First-principles data

When the H interstitial at the interface of coherently strained Si0.5Ge0.5 on Si(001) (4.2 Å into the Si0.5Ge0.5 from interface 1, bonded to 2 Si at charge +1, bonded to 1 Si at charge -1) is calculated with HISS (remark: one site in one model; the same calculation in HSE06 missed its lab check), the transition level above valence band of Si0.5Ge0.5 (+1/-1) is 0.49 eV.